HISS gives a (10-10)-oriented magnesium carbodiimide surface [R-3m, #166] (film thickness 5.6 Å) (remark: doubtful: the cells may differ in a second way, such as a distortion that only some of them made, so their differences needn't come from the stated change) a calculated band gap of 2.97 eV.

PBEsol+D3(BJ) gives a (100)-oriented LaInOSe2 surface [P4/nmm, #129] (film thickness 6.1 Å) a calculated band gap of 0.52 eV.

HISS gives the (100) surface of NaCd2InS4 [I-42m] (6.0 Å film) a calculated band gap of 2.93 eV.

DFT-HSE06 predicts that the (110) surface of K3Sb2 [C2/c] (6.4 Å film) has a calculated band gap of 0.50 eV.